Simulation summary

1. Cr2Mo3O12 [C2/c]: r2SCAN meta-GGA theoretical band gap 2.44 eV
2. I-Cu2S4W [I-42m]: HSE06+D3 volume 20.1 Å³/atom
3. Mo2O13Re2 [Cmc2_1]: r2SCAN+U+rVV10 bulk modulus 42 GPa
4. KTa3MoSi8N16 [P-6m2]: r2SCAN meta-GGA bulk modulus 97 GPa
5. SnTe [P213], (201) surface: r2SCAN+rVV10 (remark: perhaps lowered by a distortion) surface energy 0.37 J/m2
6. Ag2Cs2SiTe4 [Ibam]: r2SCAN+rVV10 density 5.49 g/cm³, energy above competing phases -7 meV/atom, cohesive energy 3.14 eV/atom
7. Ag8AsAtIn8S7Te7 [P1]: r2SCAN meta-GGA net magnetic moment 0.00 μB/atom
8. ThCN [C2/m]: r2SCAN meta-GGA net magnetic moment 0.00 μB/atom